## ordered Zr0.5Ti0.5Si [Pmn21]
PET-OMat-S (machine-learned potential) results
lowest optical phonon frequency at Γ (imaginary shown as negative): 156.0 cm-1

## Mo3Al intermetallic [Immm]
PET-MAD-S 1.6 (machine-learned potential) results
lowest optical phonon frequency at Γ (imaginary shown as negative): 178.7 cm-1

## lithium iron fluoride (LiFeF4) [Cmmm]
PET-OMat-S (machine-learned potential) results
remark: not the ground state
lowest optical phonon frequency at Γ (imaginary shown as negative): 33.16 cm-1

## Al3PAs2 [P3m1]
PET-OMat-S (machine-learned potential) results
lowest optical phonon frequency at Γ (imaginary shown as negative): 65.45 cm-1

## ordered In0.4Ga0.2Al0.4As [R3m]
PET-OMAD-S+D3(BJ) (machine-learned potential) results
lowest optical phonon frequency at Γ (imaginary shown as negative): 30.80 cm-1

## PtSnS2Se2 [Pm]
PET-MAD-S 1.6+D3(BJ) (machine-learned potential) results
lowest optical phonon frequency at Γ (imaginary shown as negative): 90.89 cm-1

## ordered Hf0.75Zr0.25N [Imm2]
MACE-MPA-0 (machine-learned potential) results
lowest optical phonon frequency at Γ (imaginary shown as negative): 115.5 cm-1

## tungsten molybdenum chromium nitride (WMo2CrN4) [P-3m1]
PET-OMat-S (machine-learned potential) results
lowest optical phonon frequency at Γ (imaginary shown as negative): 97.07 cm-1

## Zr2N2ClBr [R3m]
LDA results
lowest optical phonon frequency at Γ (imaginary shown as negative): 100.1 cm-1

## ordered Cd0.5Hg0.5S0.5Te0.5 [R3m]
PET-OMat-S (machine-learned potential) results
lowest optical phonon frequency at Γ (imaginary shown as negative): 16.31 cm-1

## In5Sb4Bi [R3m]
SevenNet-l3i5 (machine-learned potential) results
lowest optical phonon frequency at Γ (imaginary shown as negative): 19.16 cm-1

## ScInN2 [R-3m]
PET-MAD-S 1.6 (machine-learned potential) results
lowest optical phonon frequency at Γ (imaginary shown as negative): 155.7 cm-1